DFT results

We ran r2SCAN on PtAu2 (P-3m1) and found that its volume per atom is 17 Å^3/atom.